DFT results

HfTiMoPd (F-43m, No. 216), on the lattice of HfTiMoCu; HSE06 hybrid DFT; calculated band gap Eg: 0.00 eV